First-principles data

amorphous InGaZnO4 (a-InGaZnO4), Ga atom (bonded to 5 O; 3.35 Å from the defect) at an O vacancy (charge +2; the missing O was bonded to 2 In and 2 Zn; nearest metals Zn at 2.1 Å, In at 2.3 Å, In at 2.4 Å, Zn at 2.6 Å and Ga at 3.2 Å) by r²SCAN (remark: not checked against measurements; a learned potential made the glass; without the cell's charged background, about 0.2 eV higher per unit of positive charge; with the core hole its sign may differ) → initial-state ΔBE(Ga 1s) vs. the Ga mean in the defect-free film 0.24 eV, Ga 1s BE shift (initial state only, same atom, defective minus pristine) 0.19 eV